Relaxed structures from a DFT study of an O vacancy near the interface of Al-doped HfO2/SiO2 on Si(001)

They can include metastable forms and reference structures, such as a clean host or a free molecule. Learned potentials proposed many of the starting structures, and made any amorphous part.

A reaction's end (Al4H5Hf30O129Si122, charge +1), relaxed in r2SCAN:
290
Lattice="10.8885 0 0 0 10.8885 0 1.0586 -0.7859 38.2747" pbc="T T T"
O 2.979 2.784 0.134
Si 9.401 9.176 0.294
Si 1.956 1.539 0.382
Si 9.947 4.231 0.46
Si 1.214 6.485 0.521
Si 7.251 6.906 0.541
Si 6.457 0.751 0.555
Si 4.81 9.918 0.633
Si 4.101 3.835 0.658
Si 0.22 2.586 1.661
Si 0.095 8.108 1.747
Si 8.309 10.754 1.697
Si 8.4 5.344 1.836
Si 2.864 5.409 1.836
Si 5.681 8.102 1.818
Si 2.983 10.828 1.772
Si 5.634 2.562 1.85
Si 9.71 1.25 3.031
Si 1.527 3.956 3.143
Si 7.012 3.968 3.14
Si 4.265 6.76 3.143
Si 1.546 9.449 3.058
Si 4.248 1.273 3.25
Si 9.703 6.74 3.207
Si 7.045 9.409 3.21
Si 0.183 -0.088 4.437
Si 8.382 2.608 4.472
Si 0.185 5.338 4.509
Si 5.628 5.354 4.477
Si 2.888 8.105 4.487
Si 5.641 10.777 4.54
Si 2.879 2.641 4.556
Si 8.355 8.06 4.588
Si 1.512 1.257 5.873
Si 7.007 1.272 5.86
Si 4.27 4.009 5.863
Si 9.705 3.981 5.871
Si 1.551 6.711 5.852
Si 6.964 6.692 5.9
Si 4.249 9.432 5.888
Si 9.739 9.449 5.861
Si 2.882 -0.093 7.245
Si 8.359 -0.093 7.212
Si 5.627 2.635 7.212
Si 11.054 2.622 7.243
Si 8.336 5.33 7.248
Si 2.912 5.361 7.22
Si 11.069 8.064 7.216
Si 5.599 8.06 7.253
Si 4.264 1.282 8.589
Si 9.688 1.255 8.598
Si 1.552 3.995 8.58
Si 6.967 3.973 8.607
Si 4.243 6.698 8.617
Si 9.7 6.719 8.599
Si 1.514 9.416 8.594
Si 6.988 9.446 8.577
Si 5.639 -0.076 9.947
Si 11.084 5.355 9.944
Si 11.025 -0.124 9.955
Si 2.896 2.633 9.961
Si 8.315 2.593 9.956
Si 5.609 5.336 9.969
Si 2.867 8.06 9.952
Si 8.323 8.087 9.961
Si 9.704 3.964 11.246
Si 4.251 9.434 11.249
Si 1.514 1.233 11.277
Si 4.261 3.979 11.349
Si 6.948 6.731 11.315
Si 6.983 1.256 11.383
Si 1.526 6.718 11.355
Si 9.654 9.445 11.37
Si 2.909 -0.112 12.61
Si 11.016 2.574 12.615
Si 8.371 5.347 12.577
Si 5.622 2.627 12.737
Si 2.92 5.364 12.703
Si 5.537 8.095 12.666
Si 11.022 8.079 12.71
Si 8.293 -0.117 12.81
Si 1.515 3.944 13.914
Si 4.235 1.22 14.037
Si 7.001 4.079 14.003
Si 9.652 6.695 14.033
Si 1.567 9.421 14.009
Si 9.684 1.284 14.134
Si 4.237 6.729 14.131
Si 6.855 9.396 14.137
Si 10.877 5.088 15.235
Si 7.825 7.569 15.233
Si 0.556 0.197 15.287
Si 2.691 2.455 15.271
Si 8.569 2.999 15.348
Si 6.124 5.869 15.264
Si 2.984 8.231 15.49
Si 5.19 10.485 15.466
O 1.602 1.337 15.838
O 9.751 4.04 15.786
O 4.085 9.359 15.952
H 3.299 3.109 16.459
O 0.802 5.544 16.572
H 8.171 7.899 16.639
O 11.101 10.32 16.726
O 7.87 2.645 16.792
O 5.82 5.465 16.825
O 5.608 0.309 16.874
O 2.282 7.663 16.89
Si 1.183 6.695 17.617
O 9.868 1.421 17.954
O 10.707 7.508 17.977
Si 10.485 -0.033 18.083
Si 8.382 2.047 18.192
Si 6.004 0.092 18.427
Si 5.477 5.479 18.382
O 7.398 0.879 18.637
O 3.985 4.883 18.556
O 6.277 9.412 18.695
O 9.535 9.771 18.738
H 1.775 0.264 18.924
O 1.707 5.987 18.992
O 5.649 6.94 19.052
O 8.216 7.619 19.099
Si 9.727 8.181 19.066
O 6.45 4.476 19.169
O 0.876 0.143 19.268
O 8.556 3.075 19.428
O 4.908 0.684 19.468
Si 6.697 8.09 19.515
Si 2.79 4.955 19.631
O 2.185 3.463 19.983
Si 7.551 4.051 20.233
O 10.47 8.127 20.491
O 8.449 5.32 20.738
O 9.879 0.878 20.92
Si 0.615 0.606 21.018
O 3.385 5.5 21.044
O 6.624 8.319 21.106
O 7.067 0.274 21.253
Si 1.982 2.58 21.359
Hf 5.067 0.842 21.454
O 6.815 3.328 21.493
Si 8.545 0.523 21.793
O 0.918 10.193 21.907
O 3.435 2.16 22.021
Si 9.02 5.837 22.146
O 4.008 10.285 22.108
O 2.05 7.825 22.245
O 10.659 5.853 22.295
O 1.095 3.371 22.43
Hf 10.945 8.286 22.362
O 8.8 7.414 22.511
Al 7.57 8.692 22.483
O 8.95 9.948 22.552
Hf 3.283 6.433 22.736
O 8.384 1.524 23.075
O 8.302 4.88 23.254
O 5.605 1.502 23.375
Al 11.471 4.711 23.391
O 4.44 7.845 23.416
Hf 6.972 3.012 23.474
Hf 2.945 9.49 23.546
O 1.991 5.638 24.04
O 6.993 9.098 24.096
O 0.933 8.909 24.224
O 5.176 3.828 24.334
Hf 3.902 2.095 24.438
O 2.677 0.435 24.531
Hf 8.726 -0.093 24.629
O 10.443 0.848 24.607
O 10.467 4.072 24.7
O 10.151 6.765 24.863
O 2.308 3.263 24.964
Hf 5.633 8.048 25.224
Hf 8.785 5.384 25.257
O 6.935 6.317 25.251
O 7.594 3.618 25.369
O 3.988 9.359 25.369
Hf 11.331 2.333 25.471
O 7.643 1.042 25.706
O 4.293 6.3 25.676
Hf 11.023 8.199 25.943
Hf 2.529 5.111 26.04
O 9.412 9.507 26.005
Hf 5.739 4.801 26.108
O 4.369 1.483 26.32
Hf 2.987 -0.149 26.651
O 1.544 1.384 26.867
O 1.383 6.71 26.941
O 3.973 4.11 26.995
O 6.432 8.581 27.044
Hf 8.147 2.346 27.113
O 1.525 9.305 27.085
O 10.133 2.311 27.168
O 1.03 4.212 27.156
O 8.852 4.764 27.246
O 6.331 3.297 27.545
O 9.773 7.454 27.513
O 6.196 5.902 27.864
Hf 8.657 9.195 27.948
Hf 10.552 5.606 28.096
O 8.047 0.342 28.222
O 3.914 9.066 28.166
Hf 4.485 2.44 28.281
O 3.164 0.779 28.534
Hf 1.046 2.536 28.537
Hf 2.092 7.992 28.602
Hf 5.667 7.704 28.729
O 3.632 6.609 28.965
O 10.215 9.661 29.073
O 2.802 3.311 29.202
Hf 7.11 4.714 29.192
O 5.504 0.925 29.389
O 8.02 2.825 29.352
O 7.66 8.225 29.363
O 10.921 4.069 29.517
O 11.63 6.65 29.594
O 5.265 3.896 29.805
O 8.956 5.724 29.798
Hf 3.919 -0.555 29.857
Hf 7.478 1.044 29.976
O 1.948 9.452 30.061
Hf 3.632 5.028 30.191
O 11.712 1.414 30.262
O 6.475 6.301 30.441
O 5.093 8.693 30.462
Hf 10.941 -0.523 30.721
Al 8.115 7.071 30.762
O 8.967 0.15 31.049
Hf 10.965 5.349 31.1
O 2.008 4.893 31.427
O 3.864 -0.01 31.729
O 6.615 0.37 31.769
O 4.068 6.176 31.769
Al 1.217 2.124 31.882
O 7.51 8.25 32.005
O 9.484 6.599 32.074
O 10.105 9.15 32.246
O 10.908 3.437 32.309
Hf 5.457 7.645 32.263
O 0.948 7.069 32.527
Si 5.194 0.072 32.603
O 11.465 0.599 32.612
O 2.746 2.466 32.608
Hf 7.978 10.046 32.729
Si 10.392 7.69 32.93
O 7.267 3.461 33.127
Hf 2.595 6.034 33.236
O 6.277 6.071 33.215
O 5.704 9.537 33.184
O 5.133 1.429 33.449
O 3.558 8.014 33.358
O 9.16 1.404 33.547
O 4.659 3.961 33.481
Si 3.934 2.506 33.683
Si 6.175 4.569 33.738
Si 10.684 0.91 34.011
Si 10.973 3.7 33.985
O 1.076 4.913 34.147
Si 8.299 2.72 34.169
O 9.435 3.845 34.503
O 10.124 7.96 34.519
O 3.5 -0.43 34.645
O 11.419 2.234 34.6
O 7.625 -0.46 34.657
Si 3.219 8.872 34.713
O 10.652 -0.358 34.985
O 3.474 5.87 35.001
O 1.633 8.645 34.964
O 3.513 2.128 35.215
O 6.562 4.567 35.291
O 7.521 2.054 35.405
Si 11.025 9 35.447
Si 7.089 0.531 35.831
Si 3.886 0.653 35.827
O 4.036 8.225 35.944
O 5.478 0.49 36.121
Si 3.897 6.646 36.337
Si 6.356 4.943 36.826
O 5.297 6.15 36.96
O 10.876 8.885 37.038
O 2.91 0.254 37.074
O 7.843 0.225 37.228
H 10.348 2.899 37.518
O 7.75 5.414 37.457
O 2.783 6.512 37.484
H 5.603 8.823 37.488
O 5.837 3.623 37.572
O 1.233 4.559 38.243
O 9.371 7.223 38.248

A reaction's end (Al4H5Hf30O129Si122, charge +1), relaxed in r2SCAN:
290
Lattice="10.8885 0 0 0 10.8885 0 1.0586 -0.7859 38.2747" pbc="T T T"
O 2.974 2.792 0.118
Si 9.399 9.187 0.297
Si 1.95 1.549 0.384
Si 9.94 4.243 0.453
Si 1.207 6.491 0.521
Si 7.253 6.92 0.541
Si 6.458 0.764 0.572
Si 4.811 9.933 0.631
Si 4.092 3.841 0.659
Si 0.211 2.598 1.654
Si 0.09 8.117 1.744
Si 8.309 10.763 1.701
Si 2.856 5.417 1.833
Si 8.398 5.356 1.833
Si 5.676 8.113 1.81
Si 2.979 10.838 1.766
Si 5.627 2.575 1.854
Si 9.705 1.264 3.026
Si 1.518 3.966 3.138
Si 7.005 3.984 3.134
Si 4.258 6.772 3.134
Si 1.54 9.461 3.05
Si 4.239 1.284 3.247
Si 9.697 6.751 3.204
Si 7.038 9.418 3.206
Si 0.177 -0.075 4.427
Si 8.374 2.622 4.462
Si 2.869 2.653 4.549
Si 0.178 5.349 4.502
Si 5.62 5.368 4.468
Si 2.88 8.118 4.475
Si 5.633 10.788 4.533
Si 8.347 8.071 4.582
Si 6.998 1.288 5.847
Si 4.261 4.024 5.85
Si 1.543 6.726 5.84
Si 9.73 9.464 5.848
Si 1.501 1.27 5.863
Si 9.694 3.995 5.861
Si 6.954 6.706 5.89
Si 4.239 9.445 5.877
Si 2.871 -0.08 7.231
Si 8.351 -0.077 7.196
Si 5.616 2.649 7.196
Si 11.042 2.635 7.23
Si 8.324 5.344 7.236
Si 2.903 5.377 7.204
Si 5.588 8.074 7.24
Si 11.06 8.08 7.2
Si 4.251 1.297 8.571
Si 9.676 1.27 8.585
Si 1.54 4.012 8.558
Si 6.952 3.989 8.592
Si 4.231 6.714 8.603
Si 9.688 6.736 8.58
Si 1.503 9.43 8.579
Si 6.977 9.464 8.556
Si 5.625 -0.061 9.924
Si 11.015 -0.11 9.938
Si 8.299 2.609 9.937
Si 2.883 2.653 9.936
Si 11.074 5.373 9.919
Si 2.854 8.076 9.936
Si 8.31 8.105 9.936
Si 5.594 5.351 9.954
Si 9.692 3.985 11.217
Si 4.24 9.451 11.23
Si 1.505 1.255 11.252
Si 4.24 3.996 11.331
Si 1.513 6.731 11.335
Si 6.934 6.754 11.289
Si 9.639 9.458 11.346
Si 6.961 1.274 11.358
Si 8.36 5.372 12.541
Si 2.904 -0.084 12.583
Si 11 2.593 12.581
Si 5.522 8.108 12.647
Si 5.599 2.644 12.715
Si 2.9 5.378 12.692
Si 11.01 8.093 12.683
Si 8.274 -0.099 12.773
Si 1.49 3.954 13.894
Si 4.219 1.243 14.032
Si 6.98 4.109 13.954
Si 9.638 6.71 14.007
Si 1.548 9.457 13.96
Si 9.661 1.304 14.084
Si 4.219 6.746 14.119
Si 6.841 9.419 14.106
Si 0.507 0.203 15.25
Si 10.839 5.087 15.212
Si 6.121 5.89 15.239
Si 7.813 7.594 15.197
Si 2.65 2.458 15.26
Si 8.53 3.007 15.292
Si 2.958 8.276 15.437
Si 5.185 10.503 15.45
O 1.549 1.346 15.787
O 9.705 4.046 15.766
O 4.078 9.376 15.919
H 3.248 3.109 16.453
O 0.77 5.553 16.544
H 8.147 7.924 16.603
O 10.998 10.299 16.633
O 7.777 2.621 16.7
O 5.891 5.468 16.815
O 2.214 7.713 16.809
O 5.633 0.295 16.867
Si 1.124 6.753 17.543
O 9.765 1.392 17.832
O 10.629 7.514 17.912
Si 10.43 -0.056 18.028
Si 8.335 2.081 18.11
Si 5.451 5.523 18.345
Si 5.986 0.123 18.43
O 3.947 4.935 18.442
O 9.352 9.747 18.546
O 7.303 1.019 18.714
O 6.304 9.463 18.752
O 1.685 6.103 18.933
O 5.554 7.004 18.992
Si 9.62 8.205 18.959
O 8.142 7.559 19.054
O 0.659 0.081 19.208
O 8.569 3.219 19.245
O 6.368 4.562 19.248
O 4.862 0.662 19.473
Si 2.742 5.02 19.498
Si 6.655 8.084 19.498
O 2.072 3.543 19.759
Si 7.58 4.095 20.167
O 10.345 8.193 20.415
Si 11.258 0.645 20.701
O 8.46 5.35 20.737
O 9.627 0.96 20.863
O 3.331 5.487 20.945
Si 1.647 2.604 21.008
O 6.605 8.235 21.11
O 6.953 0.137 21.346
Hf 5.029 0.728 21.43
O 6.923 3.27 21.421
O 3.111 1.925 21.639
Si 8.432 0.503 21.825
O 0.722 10.392 21.821
Si 9.028 5.848 22.153
O 1.987 7.982 22.15
Hf 10.906 8.554 22.215
O 3.966 10.224 22.182
O 1.055 3.397 22.252
O 10.641 5.808 22.338
H 2.782 1.367 22.367
Al 7.546 8.651 22.479
Hf 3.13 6.512 22.573
O 8.821 7.42 22.575
O 8.923 9.936 22.554
O 8.224 1.446 23.15
O 8.246 4.879 23.234
O 5.349 1.664 23.304
Al 11.483 4.637 23.348
Hf 6.914 3.057 23.401
O 4.335 7.74 23.498
Hf 2.963 9.471 23.678
O 2.005 5.624 23.983
O 6.952 9.057 24.096
O 0.925 8.905 24.225
O 5.233 3.903 24.341
O 2.839 0.47 24.591
O 10.4 0.793 24.642
O 10.448 3.952 24.615
Hf 8.675 -0.145 24.661
O 2.243 3.229 24.824
Hf 4.002 2.218 24.854
Hf 8.798 5.256 25.232
O 10.245 6.564 25.158
O 6.961 6.266 25.277
Hf 5.643 7.978 25.261
O 7.607 3.507 25.364
Hf 11.319 2.279 25.471
O 3.995 9.285 25.456
O 7.629 0.936 25.812
O 4.313 6.25 25.853
Hf 2.539 5.096 25.963
Hf 11.053 8.186 25.963
O 9.393 9.425 26.006
Hf 5.786 4.781 26.155
O 4.55 1.27 26.532
O 3.975 3.79 26.678
Hf 3.038 -0.209 26.754
O 1.653 1.404 26.837
O 1.476 6.692 26.952
O 1.049 4.187 27.08
O 6.419 8.533 27.058
O 1.529 9.286 27.124
Hf 8.163 2.286 27.155
O 10.166 2.256 27.195
O 8.857 4.738 27.261
O 6.355 3.28 27.586
O 9.896 7.515 27.646
O 6.205 5.87 27.909
Hf 10.586 5.597 28.045
Hf 8.717 9.198 27.991
O 3.916 9.093 28.207
O 8.047 0.332 28.288
Hf 4.538 2.39 28.377
Hf 1.113 2.525 28.527
Hf 2.113 7.953 28.625
O 3.116 0.797 28.65
Hf 5.694 7.689 28.762
O 3.679 6.601 28.997
O 2.858 3.388 29.126
O 10.249 9.769 29.081
Hf 7.162 4.699 29.223
O 8.046 2.807 29.392
O 7.693 8.215 29.377
O 5.502 0.906 29.469
O 10.977 4.077 29.473
O 11.675 6.626 29.59
O 5.298 3.871 29.844
O 8.987 5.707 29.813
Hf 3.901 -0.576 29.933
Hf 7.499 1.036 30.041
O 1.953 9.426 30.104
Hf 3.678 5.032 30.239
O 0.857 1.452 30.279
O 6.505 6.289 30.46
O 5.11 8.682 30.492
Hf 10.976 -0.494 30.753
Al 8.141 7.064 30.786
O 8.99 0.16 31.099
Hf 10.989 5.348 31.079
O 2.037 4.879 31.433
O 3.879 -0.046 31.803
O 6.633 0.345 31.818
O 4.093 6.187 31.804
Al 1.234 2.153 31.903
O 7.534 8.251 32.023
O 9.513 6.6 32.071
O 10.139 9.149 32.246
O 10.921 3.462 32.32
Hf 5.48 7.653 32.303
O 0.971 7.061 32.522
O 11.482 0.625 32.626
O 2.777 2.467 32.605
Si 5.216 0.057 32.666
Hf 8.011 10.038 32.77
Si 10.421 7.69 32.93
O 7.284 3.469 33.136
O 6.305 6.077 33.231
O 5.734 9.523 33.244
Hf 2.613 6.038 33.259
O 3.572 8.024 33.373
O 5.162 1.441 33.467
O 4.675 3.97 33.481
O 9.177 1.424 33.565
Si 3.956 2.512 33.693
Si 6.191 4.574 33.751
Si 10.699 0.93 34.027
Si 10.984 3.721 34.001
Si 8.313 2.735 34.187
O 1.096 4.925 34.168
O 9.447 3.865 34.517
O 10.14 7.967 34.515
O 11.437 2.254 34.608
O 3.527 -0.418 34.652
O 7.648 -0.443 34.685
Si 3.232 8.886 34.727
O 10.659 -0.349 34.984
O 3.5 5.879 35.011
O 1.643 8.665 34.96
O 3.524 2.139 35.22
O 6.568 4.57 35.301
O 7.534 2.071 35.42
Si 11.035 9.01 35.451
Si 3.897 0.667 35.843
Si 7.103 0.55 35.854
O 4.04 8.236 35.958
O 5.49 0.507 36.133
Si 3.909 6.657 36.353
Si 6.363 4.949 36.839
O 5.311 6.164 36.97
O 10.883 8.895 37.038
O 2.908 0.26 37.072
O 7.857 0.246 37.246
H 10.339 2.913 37.51
O 7.761 5.416 37.457
O 2.784 6.517 37.484
H 5.619 8.848 37.481
O 5.834 3.63 37.575
O 1.225 4.57 38.23
O 9.366 7.24 38.237

A reaction's end (Al4H5Hf30O129Si122, charge +1), relaxed in r2SCAN:
290
Lattice="10.8885 0 0 0 10.8885 0 1.0586 -0.7859 38.2747" pbc="T T T"
O 2.994 2.766 0.121
Si 9.396 9.16 0.278
Si 1.963 1.531 0.385
Si 6.452 0.736 0.535
Si 9.959 4.213 0.477
Si 1.219 6.474 0.53
Si 7.243 6.889 0.529
Si 4.107 3.829 0.649
Si 4.81 9.898 0.637
Si 0.236 2.575 1.682
Si 0.099 8.102 1.748
Si 8.314 10.746 1.684
Si 5.646 2.553 1.841
Si 8.401 5.332 1.835
Si 2.877 5.399 1.843
Si 5.691 8.088 1.828
Si 2.99 10.818 1.779
Si 9.723 1.23 3.04
Si 7.026 3.949 3.149
Si 1.558 9.434 3.07
Si 1.548 3.946 3.162
Si 4.281 6.742 3.159
Si 9.711 6.728 3.211
Si 7.062 9.399 3.215
Si 4.267 1.264 3.255
Si 8.402 2.592 4.488
Si 0.202 5.33 4.524
Si 5.649 5.336 4.496
Si 2.906 8.091 4.504
Si 0.2 10.785 4.456
Si 2.904 2.63 4.575
Si 8.374 8.051 4.602
Si 5.661 10.768 4.553
Si 1.538 1.242 5.894
Si 7.032 1.255 5.885
Si 4.298 3.991 5.891
Si 9.73 3.965 5.892
Si 1.574 6.697 5.878
Si 6.99 6.677 5.921
Si 4.274 9.418 5.909
Si 9.763 9.431 5.887
Si 8.388 -0.109 7.245
Si 5.659 2.618 7.246
Si 2.941 5.347 7.25
Si 2.912 -0.106 7.273
Si 11.085 2.609 7.271
Si 8.365 5.316 7.277
Si 5.628 8.046 7.28
Si 0.211 8.052 7.251
Si 9.725 1.238 8.634
Si 4.299 1.262 8.628
Si 1.588 3.978 8.616
Si 7.004 3.955 8.646
Si 9.735 6.7 8.637
Si 1.55 9.405 8.634
Si 7.023 9.424 8.614
Si 4.276 6.682 8.653
Si 5.677 -0.099 9.99
Si 11.067 -0.132 10.004
Si 2.937 2.619 10.004
Si 8.359 2.576 10.001
Si 5.649 5.321 10.01
Si 11.125 5.338 9.987
Si 2.904 8.046 9.996
Si 8.363 8.069 10.007
Si 1.56 1.226 11.337
Si 9.756 3.942 11.3
Si 4.294 9.411 11.304
Si 7.031 1.229 11.427
Si 4.304 3.964 11.398
Si 1.564 6.704 11.405
Si 6.997 6.705 11.367
Si 9.7 9.427 11.42
Si 8.429 5.324 12.636
Si 2.953 -0.131 12.665
Si 11.072 2.571 12.692
Si 5.588 8.067 12.722
Si 5.676 2.605 12.779
Si 2.964 5.355 12.757
Si 11.065 8.064 12.774
Si 8.346 -0.137 12.868
Si 1.569 3.955 14.002
Si 4.291 1.203 14.084
Si 7.072 4.033 14.054
Si 9.698 6.674 14.109
Si 1.613 9.408 14.074
Si 9.75 1.254 14.2
Si 4.288 6.707 14.195
Si 6.913 9.359 14.195
Si 2.758 2.446 15.325
Si 6.164 5.796 15.316
Si 7.857 7.523 15.319
Si 0.615 0.173 15.386
Si 8.647 2.962 15.425
Si 10.936 5.097 15.353
Si 5.257 10.469 15.509
Si 3.04 8.226 15.551
O 1.654 1.344 15.862
O 9.808 4.028 15.856
O 4.15 9.35 15.999
H 3.379 3.088 16.514
O 0.798 5.576 16.724
H 8.213 7.846 16.727
O 5.851 5.258 16.842
O 11.193 10.32 16.823
O 5.717 0.295 16.908
O 7.992 2.571 16.882
O 2.334 7.663 16.946
Si 1.231 6.751 17.733
O 10.056 1.438 18.084
O 10.786 7.572 18.148
Si 10.735 -0.018 18.253
Si 8.533 1.952 18.264
Si 6.163 0.014 18.433
Si 5.524 5.349 18.4
O 3.971 5.005 18.64
O 7.594 0.722 18.667
O 6.341 9.316 18.654
O 9.662 9.828 18.845
O 5.895 6.789 19
O 1.761 6.124 19.148
O 6.295 4.193 19.223
O 8.358 7.681 19.335
Si 9.858 8.28 19.258
O 1.048 0.098 19.382
O 5.17 0.679 19.54
O 8.529 2.961 19.543
Si 6.767 8.031 19.54
Si 2.853 5.114 19.783
O 2.237 3.638 20.127
Si 7.411 3.842 20.3
O 10.595 8.263 20.704
Si 0.78 0.729 20.847
O 8.157 5.206 20.793
O 10.02 0.899 20.963
O 6.468 8.275 21.098
O 3.459 5.622 21.22
O 7.244 -0.08 21.432
Si 2.011 2.656 21.403
Hf 5.214 0.945 21.476
O 6.716 3.039 21.565
Si 8.739 0.449 21.809
O 1.133 -0.343 22.139
O 3.477 2.237 22.111
Si 8.775 5.856 22.116
O 4.08 10.418 22.099
O 10.45 5.813 22.2
Al 7.511 8.946 22.299
O 8.596 7.452 22.38
O 1.042 3.332 22.513
O 2.051 7.828 22.466
Hf 10.799 8 22.622
O 9.184 9.93 22.667
H 0.708 0.019 22.949
O 8.479 1.521 23.001
Hf 3.354 6.445 22.977
Al 11.311 4.726 23.323
O 8.187 4.957 23.334
O 4.52 8 23.354
Hf 2.975 9.536 23.436
O 5.659 1.413 23.48
Hf 7.042 2.9 23.64
O 1.785 5.652 24.01
O 7.045 9.316 24.028
O 0.844 9.041 24.23
Hf 3.881 2.092 24.348
O 5.192 3.756 24.322
O 2.649 0.452 24.506
O 10.53 0.881 24.512
O 10.096 7.022 24.488
Hf 8.777 -0.002 24.606
O 10.371 4.206 24.749
O 2.288 3.273 24.956
Hf 5.708 8.265 25.075
O 4.105 6.176 25.235
O 6.845 6.49 25.232
Hf 8.728 5.654 25.321
O 3.99 9.413 25.335
O 7.705 1.407 25.447
Hf 11.302 2.414 25.432
O 7.519 3.899 25.413
Hf 10.973 8.258 25.892
Hf 5.63 4.881 26.004
Hf 2.402 5.102 25.957
O 9.394 9.599 26.019
O 4.306 1.515 26.302
Hf 2.943 -0.113 26.581
O 1.487 1.404 26.794
O 1.255 6.723 26.885
Hf 8.134 2.595 27.04
O 3.9 4.228 26.968
O 9.493 7.159 27.041
O 6.425 8.681 27.006
O 1.477 9.316 27.034
O 10.094 2.28 27.135
O 0.941 4.19 27.121
O 8.771 4.676 27.284
O 6.223 3.35 27.476
O 6.101 5.963 27.784
Hf 8.495 9.217 27.859
O 7.946 0.279 28.115
Hf 10.497 5.566 28.059
O 3.86 9.092 28.113
Hf 4.413 2.481 28.209
O 3.049 0.82 28.502
Hf 1.009 2.491 28.5
Hf 2.014 8.009 28.556
Hf 5.598 7.754 28.68
O 3.554 6.645 28.908
O 10.142 9.441 28.983
Hf 7.015 4.75 29.119
O 2.733 3.337 29.152
O 5.419 0.939 29.305
O 7.926 2.832 29.261
O 7.598 8.205 29.308
O 10.858 4.041 29.482
O 11.521 6.655 29.511
O 8.881 5.729 29.744
Hf 3.832 -0.528 29.794
O 5.195 3.922 29.751
Hf 7.39 1.036 29.859
O 1.874 9.451 30.003
Hf 3.564 5.054 30.13
O 11.627 1.362 30.201
O 6.393 6.316 30.383
O 5.026 8.717 30.413
Hf 10.822 -0.581 30.626
Al 8.051 7.065 30.719
O 8.89 0.114 30.908
Hf 10.898 5.318 31.063
O 1.942 4.916 31.361
O 3.801 0.011 31.666
O 6.559 0.403 31.688
O 3.998 6.188 31.718
Al 1.153 2.066 31.829
O 9.421 6.581 32.031
O 7.444 8.243 31.955
O 10.854 3.404 32.231
Hf 5.393 7.645 32.216
O 10.017 9.136 32.185
Si 5.138 0.099 32.528
O 11.387 0.543 32.537
O 11.775 7.077 32.471
O 2.671 2.455 32.567
Hf 7.894 10.052 32.672
Si 10.325 7.682 32.883
O 7.192 3.447 33.082
O 5.661 9.565 33.104
Hf 2.533 6.044 33.197
O 6.202 6.063 33.17
O 3.52 8.021 33.323
O 5.07 1.44 33.391
O 9.088 1.37 33.462
O 4.585 3.964 33.459
Si 3.862 2.503 33.647
Si 6.111 4.561 33.709
Si 10.614 0.869 33.941
Si 10.917 3.667 33.91
Si 8.234 2.694 34.105
O 1.009 4.891 34.061
O 9.381 3.813 34.422
O 11.358 2.196 34.511
O 10.07 7.947 34.471
O 7.574 -0.482 34.606
O 3.445 -0.434 34.62
Si 3.168 8.868 34.686
O 10.588 -0.382 34.935
O 1.579 8.631 34.912
O 3.388 5.883 34.968
O 3.457 2.116 35.178
O 6.531 4.557 35.254
O 7.486 2.025 35.354
Si 10.973 8.98 35.411
Si 7.049 0.507 35.796
Si 3.842 0.646 35.805
O 3.984 8.221 35.915
O 5.438 0.48 36.069
Si 3.851 6.64 36.308
Si 6.334 4.941 36.796
O 5.267 6.145 36.89
O 10.84 8.865 37.001
O 2.891 0.255 37.069
O 7.803 0.2 37.191
O 7.721 5.424 37.433
H 10.37 2.873 37.531
O 2.768 6.495 37.478
H 5.592 8.796 37.493
O 5.819 3.625 37.55
O 9.373 7.199 38.238
O 1.244 4.541 38.253
